DFT results

r2SCAN meta-GGA run on amorphous In-Zn oxide (In:Zn = 1:3), O atom (bonded to 1 In and 3 Zn; 3.37 Å from the defect) at interstitial H (charge +1; as a hydroxyl; nearest metals Zn at 2.4 Å, Zn at 2.5 Å, Zn at 2.5 Å, Zn at 2.5 Å and In at 2.6 Å) (remark: such values missed their lab check; a learned potential made the glass) finished: ¹⁷O quadrupolar coupling constant C_Q = 3.58 MHz, asymmetry ηQ of the quadrupole coupling tensor = 0.32
r2SCAN meta-GGA run on reduced-density amorphous InGaZnO₄ (ρ = 4.75 g cm⁻³), O atom (bonded to 2 In and 1 Ga; 2.93 Å from the defect) at interstitial H (charge -1; as H on metal; nearest metals Zn at 1.7 Å, In at 1.9 Å, In at 3.4 Å, Zn at 3.5 Å and Ga at 3.5 Å) (remark: such values missed their lab check; a learned potential made the glass; usually not the lowest form at this charge; includes a lasting rearrangement of the glass) finished: ¹⁷O quadrupolar coupling constant C_Q = 5.41 MHz, asymmetry ηQ of the quadrupole coupling tensor = 0.25
HSE06 on r2SCAN geometries run on amorphous ternary oxide containing indium and gallium in a mole ratio of 2 to 1, O atom (bonded to 3 In and 1 Ga; 2.99 Å from the defect) at an O vacancy (charge 0; the missing O was bonded to 4 In; nearest metals In at 1.9 Å, In at 2.1 Å, In at 2.2 Å, In at 2.6 Å and In at 3.6 Å) (remark: such values missed their lab check; a learned potential made the glass; it may ionize in a larger cell) finished: ¹⁷O quadrupolar coupling constant C_Q = 2.07 MHz
r2SCAN meta-GGA run on amorphous mixed oxide of indium, gallium and zinc in the atomic proportions 4:1:1, O atom (bonded to 3 In and 1 Zn at 1.98 to 2.48 Å), sample 1, generated by quenching, no defect introduced (remark: such values missed their lab check; a learned potential made the glass) finished: ¹⁷O quadrupolar coupling constant C_Q = 3.10 MHz, asymmetry ηQ of the quadrupole coupling tensor = 0.57
LAK on r2SCAN geometries run on amorphous mixed oxide of indium, gallium and zinc in the atomic proportions 5:1:3, O atom (bonded to 4 In; 3.99 Å from the defect) at an O vacancy holding two H (charge 0; as two H on metals; the missing O was bonded to 3 In and 1 Zn; nearest metals In at 1.9 Å, In at 2.5 Å, In at 2.5 Å, Zn at 2.6 Å and In at 3.6 Å) (remark: such values missed their lab check; a learned potential made the glass; the sign means little, as η is near 1) finished: ¹⁷O quadrupolar coupling constant C_Q = 2.82 MHz
HSE06 on r2SCAN geometries run on amorphous mixed oxide of indium, gallium and zinc in the atomic proportions 2:2:1, O atom (bonded to 1 In and 2 Ga; 3.39 Å from the defect) at interstitial H (charge +1; as a hydroxyl; nearest metals Ga at 2.4 Å, Zn at 2.5 Å, Ga at 2.5 Å, Ga at 2.8 Å and In at 2.9 Å) (remark: such values missed their lab check; a learned potential made the glass; includes a lasting rearrangement of the glass) finished: ¹⁷O quadrupolar coupling constant C_Q = 5.48 MHz
r2SCAN meta-GGA run on amorphous mixed oxide of indium, gallium and zinc in the atomic proportions 2:1:1, O atom (bonded to 2 In, 1 Ga and 1 Zn; 3.58 Å from the defect) at an O vacancy holding one H (charge -1; as H on metal; the missing O was bonded to 3 In and 1 Zn; nearest metals Zn at 1.9 Å, In at 2.2 Å, In at 2.2 Å, In at 2.8 Å and Zn at 3.5 Å) (remark: such values missed their lab check; a learned potential made the glass; it may ionize in a larger cell; metals trap two of the electrons, and in HSE06 such forms are almost never as stable as charge +1) finished: ¹⁷O quadrupolar coupling constant C_Q = 1.93 MHz, asymmetry ηQ of the quadrupole coupling tensor = 0.59
LAK on r2SCAN geometries run on amorphous mixed oxide of indium, gallium and zinc in the atomic proportions 1:1:4, O atom (bonded to 4 Zn; 3.11 Å from the defect) at an O vacancy holding one H (charge -1; as H on metal; the missing O was bonded to 1 Ga and 2 Zn; nearest metals Zn at 1.6 Å, Zn at 1.7 Å, Zn at 2.1 Å, Zn at 2.2 Å and Zn at 3.3 Å) (remark: such values missed their lab check; a learned potential made the glass; it may ionize in a larger cell; metals trap two of the electrons, and in HSE06 such forms are almost never as stable as charge +1; includes a lasting rearrangement of the glass) finished: ¹⁷O quadrupolar coupling constant C_Q = 3.12 MHz
r2SCAN meta-GGA run on amorphous In-Ga-Zn oxide (In:Ga:Zn = 1:4:1), O atom (bonded to 2 In and 1 Ga; 3.56 Å from the defect) at an O vacancy (charge +2; the missing O was bonded to 2 In and 1 Ga; nearest metals Ga at 2.2 Å, In at 2.5 Å, In at 2.6 Å, Ga at 3.1 Å and In at 3.4 Å) (remark: such values missed their lab check; a learned potential made the glass) finished: ¹⁷O quadrupolar coupling constant C_Q = 4.92 MHz, asymmetry ηQ of the quadrupole coupling tensor = 0.84
r2SCAN meta-GGA run on glassy In₂O₃, O atom (bonded to 3 In; 3.97 Å from the defect) at interstitial H (charge -1; as a hydroxyl; nearest metals In at 2.3 Å, In at 2.6 Å, In at 2.7 Å, In at 2.8 Å and In at 3.0 Å) (remark: such values missed their lab check; a learned potential made the glass; it may ionize in a larger cell; metals trap two of the electrons, and in HSE06 such forms are almost never as stable as charge +1; includes a lasting rearrangement of the glass) finished: ¹⁷O quadrupolar coupling constant C_Q = 4.41 MHz, asymmetry ηQ of the quadrupole coupling tensor = 0.54
LAK on r2SCAN geometries run on amorphous In-Ga-Zn oxide (In:Ga:Zn = 2:3:1), O atom (bonded to 3 In; 2.62 Å from the defect) at an O vacancy holding one H (charge -1; as H on metal; the missing O was bonded to 2 In, 1 Ga and 1 Zn; nearest metals In at 1.5 Å, In at 1.8 Å, In at 2.6 Å, In at 2.8 Å and Ga at 3.4 Å) (remark: such values missed their lab check; a learned potential made the glass; metals trap two of the electrons, and in HSE06 such forms are almost never as stable as charge +1) finished: ¹⁷O quadrupolar coupling constant C_Q = 5.17 MHz
LAK on r2SCAN geometries run on amorphous mixed oxide of indium, gallium and zinc in the atomic proportions 3:1:2, O atom (bonded to 2 In and 1 Ga; 3.73 Å from the defect) at an O vacancy (charge +2; the missing O was bonded to 3 In; nearest metals In at 2.1 Å, In at 2.2 Å, In at 2.6 Å, In at 2.7 Å and Zn at 3.6 Å) (remark: such values missed their lab check; a learned potential made the glass) finished: ¹⁷O quadrupolar coupling constant C_Q = 4.51 MHz
HSE06 on r2SCAN geometries run on amorphous mixed oxide of indium, gallium and zinc in the atomic proportions 1:1:2, O atom (bonded to 4 Zn; 2.70 Å from the defect) at interstitial H (charge -1; as H on metal; nearest metals Zn at 1.7 Å, In at 2.1 Å, Zn at 2.3 Å, Ga at 2.6 Å and In at 3.2 Å) (remark: such values missed their lab check; a learned potential made the glass; usually not the lowest form at this charge) finished: ¹⁷O quadrupolar coupling constant C_Q = -2.30 MHz
r2SCAN meta-GGA run on amorphous mixed oxide of indium, gallium and zinc in the atomic proportions 5:1:6, O atom (bonded to 2 In and 2 Zn; 2.87 Å from the defect) at interstitial H (charge -1; as H on metal; nearest metals In at 1.8 Å, Zn at 2.2 Å, Zn at 2.5 Å, Zn at 3.2 Å and In at 3.3 Å) (remark: such values missed their lab check; a learned potential made the glass; usually not the lowest form at this charge; the sign means little, as η is near 1) finished: ¹⁷O quadrupolar coupling constant C_Q = 3.12 MHz, asymmetry ηQ of the quadrupole coupling tensor = 0.91
r2SCAN meta-GGA run on amorphous ternary oxide containing indium and zinc in a mole ratio of 1 to 1, O atom (bonded to 4 Zn; 3.71 Å from the defect) at an O vacancy holding one H (charge -1; as H on metal; the missing O was bonded to 3 In and 1 Zn; nearest metals In at 1.7 Å, In at 2.3 Å, In at 2.5 Å, In at 2.5 Å and Zn at 3.5 Å) (remark: such values missed their lab check; a learned potential made the glass; it may ionize in a larger cell; metals trap two of the electrons, and in HSE06 such forms are almost never as stable as charge +1; the sign means little, as η is near 1) finished: ¹⁷O quadrupolar coupling constant C_Q = 2.25 MHz, asymmetry ηQ of the quadrupole coupling tensor = 0.96
HSE06 on r2SCAN geometries run on amorphous ternary oxide containing indium and zinc in a mole ratio of 5 to 1, O atom (bonded to 4 In; 3.49 Å from the defect) at interstitial H (charge -1; as H on metal; nearest metals Zn at 1.6 Å, In at 1.9 Å, In at 2.9 Å, Zn at 3.1 Å and In at 3.5 Å) (remark: such values missed their lab check; a learned potential made the glass; usually not the lowest form at this charge) finished: ¹⁷O quadrupolar coupling constant C_Q = 1.41 MHz
r2SCAN meta-GGA run on amorphous In-Ga-Zn oxide (In:Ga:Zn = 1:2:1), O atom (bonded to 1 Ga and 2 Zn; 3.29 Å from the defect) at an O vacancy holding one H (charge +1; as H on metal; the missing O was bonded to 1 In, 2 Ga and 1 Zn; nearest metals Zn at 1.9 Å, In at 2.0 Å, Ga at 2.4 Å, Ga at 2.9 Å and Ga at 3.2 Å) (remark: such values missed their lab check; a learned potential made the glass; includes a lasting rearrangement of the glass) finished: ¹⁷O quadrupolar coupling constant C_Q = 4.42 MHz, asymmetry ηQ of the quadrupole coupling tensor = 0.64
HSE06 on r2SCAN geometries run on amorphous mixed oxide of indium, gallium and zinc in the atomic proportions 1:3:2, O atom (bonded to 2 Ga and 1 Zn; 3.81 Å from the defect) (the higher in coupling of 2 such) at an O vacancy holding one H (charge -1; as H on metal; the missing O was bonded to 3 Ga; nearest metals Ga at 1.4 Å, In at 2.1 Å, Zn at 2.4 Å, Ga at 3.3 Å and Ga at 3.4 Å) (remark: such values missed their lab check; a learned potential made the glass; metals trap two of the electrons, and in HSE06 such forms are almost never as stable as charge +1) finished: ¹⁷O quadrupolar coupling constant C_Q = 5.74 MHz
r2SCAN meta-GGA run on amorphous mixed oxide of indium, gallium and zinc in the atomic proportions 3:1:1, O atom (bonded to 2 In and 2 Zn; 3.81 Å from the defect) at an O vacancy (charge +2; the missing O was bonded to 3 In; nearest metals In at 2.1 Å, In at 2.2 Å, In at 2.3 Å, In at 3.2 Å and In at 3.3 Å) (remark: such values missed their lab check; a learned potential made the glass) finished: ¹⁷O quadrupolar coupling constant C_Q = 2.30 MHz, asymmetry ηQ of the quadrupole coupling tensor = 0.68
HSE06 on r2SCAN geometries run on amorphous ternary oxide containing gallium and zinc in a mole ratio of 1 to 1, O atom (bonded to 1 Ga and 2 Zn; 3.11 Å from the defect) at an O vacancy holding one H (charge -1; as H on metal; the missing O was bonded to 2 Ga and 2 Zn; nearest metals Ga at 1.3 Å, Zn at 1.8 Å, Zn at 2.1 Å, Zn at 3.2 Å and Zn at 3.4 Å) (remark: such values missed their lab check; a learned potential made the glass; metals trap two of the electrons, and in HSE06 such forms are almost never as stable as charge +1) finished: ¹⁷O quadrupolar coupling constant C_Q = 4.81 MHz
r2SCAN meta-GGA run on amorphous In-Ga oxide (In:Ga = 3:1), O atom (bonded to 2 In and 1 Ga; 2.52 Å from the defect) at an O vacancy holding one H (charge -1; as H on metal; the missing O was bonded to 1 In and 2 Ga; nearest metals Ga at 1.7 Å, Ga at 1.9 Å, In at 2.0 Å, In at 3.2 Å and Ga at 3.2 Å) (remark: such values missed their lab check; a learned potential made the glass; it may ionize in a larger cell; metals trap two of the electrons, and in HSE06 such forms are almost never as stable as charge +1) finished: ¹⁷O quadrupolar coupling constant C_Q = 5.20 MHz, asymmetry ηQ of the quadrupole coupling tensor = 0.36
HSE06 on r2SCAN geometries run on glassy Ga₂O₃, O atom (bonded to 3 Ga at 1.83 to 1.91 Å) (the higher in coupling of 2 such), sample 2, generated by quenching, no defect introduced (remark: such values missed their lab check; a learned potential made the glass) finished: ¹⁷O quadrupolar coupling constant C_Q = 6.37 MHz
HSE06 on r2SCAN geometries run on amorphous mixed oxide of indium, gallium and zinc in the atomic proportions 4:2:3, O atom (bonded to 1 Ga and 2 Zn; to 1 Ga and 3 Zn without the defect; 3.26 Å from the defect) at an O vacancy (charge +2; the missing O was bonded to 1 In, 1 Ga and 2 Zn; nearest metals Zn at 2.3 Å, Zn at 2.3 Å, Ga at 2.9 Å, Ga at 3.2 Å and In at 3.7 Å) (remark: such values missed their lab check; a learned potential made the glass; includes a lasting rearrangement of the glass) finished: ¹⁷O quadrupolar coupling constant C_Q = 5.39 MHz
HSE06 on r2SCAN geometries run on amorphous ternary oxide containing indium and gallium in a mole ratio of 1 to 2, O atom (bonded to 1 In and 2 Ga; 3.46 Å from the defect) at an O vacancy holding one H (charge +1; as H on metal; the missing O was bonded to 1 In and 3 Ga; nearest metals Ga at 2.1 Å, Ga at 2.1 Å, In at 2.2 Å, Ga at 2.4 Å and Ga at 3.2 Å) (remark: such values missed their lab check; a learned potential made the glass) finished: ¹⁷O quadrupolar coupling constant C_Q = 5.57 MHz
HSE06 on r2SCAN geometries run on amorphous In-Ga-Zn oxide (In:Ga:Zn = 1:3:6), O atom (bonded to 1 In, 1 Ga and 2 Zn; 3.11 Å from the defect) at an O vacancy (charge 0; the missing O was bonded to 2 Ga and 1 Zn; nearest metals Ga at 1.3 Å, Ga at 1.3 Å, Zn at 3.0 Å, Zn at 3.0 Å and Zn at 3.5 Å) (remark: such values missed their lab check; a learned potential made the glass; includes a lasting rearrangement of the glass) finished: ¹⁷O quadrupolar coupling constant C_Q = -2.72 MHz
LAK on r2SCAN geometries run on amorphous In-Ga oxide (In:Ga = 1:1), O atom (bonded to 2 In and 1 Ga; 3.31 Å from the defect) at an O vacancy (charge +2; the missing O was bonded to 1 In and 2 Ga; nearest metals Ga at 1.7 Å, Ga at 1.8 Å, In at 2.1 Å, Ga at 3.0 Å and Ga at 3.2 Å) (remark: such values missed their lab check; a learned potential made the glass) finished: ¹⁷O quadrupolar coupling constant C_Q = 5.11 MHz
r2SCAN meta-GGA run on amorphous ternary oxide containing indium and zinc in a mole ratio of 1 to 2, O atom (bonded to 1 In and 3 Zn; 2.60 Å from the defect) at interstitial H (charge -1; as H on metal; nearest metals Zn at 1.7 Å, Zn at 1.8 Å, In at 2.1 Å, Zn at 3.1 Å and Zn at 3.7 Å) (remark: such values missed their lab check; a learned potential made the glass; usually not the lowest form at this charge) finished: ¹⁷O quadrupolar coupling constant C_Q = -2.79 MHz, asymmetry ηQ of the quadrupole coupling tensor = 0.84
LAK on r2SCAN geometries run on amorphous mixed oxide of indium, gallium and zinc in the atomic proportions 10:1:1, O atom (bonded to 3 In and 1 Zn; 3.91 Å from the defect) at an O vacancy (charge 0; the missing O was bonded to 3 In; nearest metals In at 2.0 Å, In at 2.1 Å, In at 2.3 Å, In at 2.9 Å and Zn at 3.2 Å) (remark: such values missed their lab check; a learned potential made the glass; it may ionize in a larger cell) finished: ¹⁷O quadrupolar coupling constant C_Q = 1.99 MHz
HSE06 on r2SCAN geometries run on amorphous In-Ga-Zn oxide (In:Ga:Zn = 2:1:3), O atom (bonded to 1 In, 1 Ga and 1 Zn; 3.36 Å from the defect) at an O vacancy holding two H (charge +2; as one H on metal and a hydroxyl; the missing O was bonded to 1 In and 2 Zn; nearest metals Zn at 1.9 Å, In at 2.2 Å, Zn at 2.4 Å, In at 3.1 Å and Zn at 3.6 Å) (remark: such values missed their lab check; a learned potential made the glass) finished: ¹⁷O quadrupolar coupling constant C_Q = 4.86 MHz
r2SCAN meta-GGA run on amorphous ternary oxide containing gallium and zinc in a mole ratio of 1 to 2, O atom (bonded to 1 Ga and 3 Zn; 3.80 Å from the defect) (the higher in coupling of 2 such) at interstitial H (charge +1; as a hydroxyl; nearest metals Ga at 2.4 Å, Zn at 2.5 Å, Zn at 2.5 Å, Zn at 2.6 Å and Zn at 2.8 Å) (remark: such values missed their lab check; a learned potential made the glass; includes a lasting rearrangement of the glass; the sign means little, as η is near 1) finished: ¹⁷O quadrupolar coupling constant C_Q = 3.44 MHz, asymmetry ηQ of the quadrupole coupling tensor = 0.96